BCl3 adsorbed on bare Pd(111), coverage 0.95 per nm², intact by rev-vdW-DF2 => shortest bond from adsorbate B to surface Pd 2.05 angstrom